Calculated properties

Within r2SCAN, Pca2₁ HfO2 with La on 12.5% and W on 6.25% of the cation sites (stress-free boundary conditions, one quasirandom Hf26La4W2O64 simulation cell, whole-cell polarization switching that swaps polar and spacer layers) (remark: the same calculation in r2SCAN+rVV10 missed its lab check; another path to the same state is lower; real films switch at far lower fields) is found to have an intrinsic coercive field from the path's steepest slope (forward) of 6.8 MV/cm and an intrinsic coercive field from the path's steepest slope (backward) of 5.2 MV/cm.
Lu-substituted polar orthorhombic Hf0.5Zr0.5O2 with Lu on 6.25% of cation sites and 1.56% of the O sites vacant to compensate it (stress-free boundary conditions, one quasirandom Hf15Zr15Lu2O63 simulation cell, whole-cell polarization switching that swaps polar and spacer layers) was studied in r2SCAN (remark: the same calculation in r2SCAN+rVV10 missed its lab check; real films switch at far lower fields), where its intrinsic coercive field from the path's steepest slope (forward) equals 10.7 MV/cm and its intrinsic coercive field from the path's steepest slope (backward) equals 10.1 MV/cm.
polar orthorhombic (Pca21) Hf0.25Zr0.75O2 (stress-free, one quasi-random Zr24Hf8O64 cell, uniform polarization reversal through the tetragonal structure) was studied in r2SCAN+rVV10 (remark: this method missed its lab check; real films switch at far lower fields), where its intrinsic coercive field from the path's steepest slope (forward) equals 12.9 MV/cm and its intrinsic coercive field from the path's steepest slope (backward) equals 12.8 MV/cm.
charge-compensated Al/Sc co-doped polar orthorhombic HfO2 (Pca2_1) with Al on 6.25% and Sc on 6.25% of cation sites and vacancies on 3.12% of O sites (stress-free boundary conditions, one quasirandom Hf28Al2Sc2O62 simulation cell, whole-cell polarization switching that swaps polar and spacer layers) was studied in LDA (remark: the same calculation in r2SCAN+rVV10 missed its lab check; real films switch at far lower fields), where its intrinsic coercive field from the path's steepest slope (forward) equals 9.6 MV/cm and its intrinsic coercive field from the path's steepest slope (backward) equals 7.0 MV/cm.
Within r2SCAN+rVV10, Mg-substituted polar orthorhombic Hf0.5Zr0.5O2 with Mg on 3.12% of cation sites and 1.56% of the O sites vacant to compensate it ((001) layer under equibiaxial strain of -1%, one Zr16Hf15MgO63 special quasi-random cell, domain-wall-free switching with interchange of spacer and polar sublayers) (remark: this method missed its lab check; real films switch at far lower fields) is found to have an intrinsic coercive field from the path's steepest slope (forward) of 11.8 MV/cm and an intrinsic coercive field from the path's steepest slope (backward) of 10.4 MV/cm.
Within LDA, In-substituted polar orthorhombic HfO2 with In on 18.8% of cation sites and 4.69% of the O sites vacant to compensate it (stress-free boundary conditions, one quasirandom Hf26In6O61 simulation cell, whole-cell polarization switching that swaps polar and spacer layers) (remark: the same calculation in r2SCAN+rVV10 missed its lab check; real films switch at far lower fields) is found to have an intrinsic coercive field from the path's steepest slope (forward) of 8.3 MV/cm and an intrinsic coercive field from the path's steepest slope (backward) of 3.4 MV/cm.
Within r2SCAN+rVV10, Pca2₁ HfO2 with In on 6.25% and Ta on 6.25% of the cation sites (fully relaxed, one Hf28In2Ta2O64 SQS, uniform shift-across (SA) switching path through Pbcm, O passing through the cation planes) (remark: this method missed its lab check; real films switch at far lower fields) is found to have an intrinsic coercive field from the path's steepest slope (forward) of 17.3 MV/cm and an intrinsic coercive field from the path's steepest slope (backward) of 17.1 MV/cm.
polar orthorhombic (Pca21) HfO2 with Sr on 6.25% of the cation sites and compensating vacancies on 3.12% of the O sites (stress-free, one quasi-random Hf30Sr2O62 cell, uniform polarization reversal with oxygen crossing the cation planes, through Pbcm) was studied in r2SCAN+rVV10 (remark: this method missed its lab check; real films switch at far lower fields), where its intrinsic coercive field from the path's steepest slope (forward) equals 18.3 MV/cm and its intrinsic coercive field from the path's steepest slope (backward) equals 18.3 MV/cm.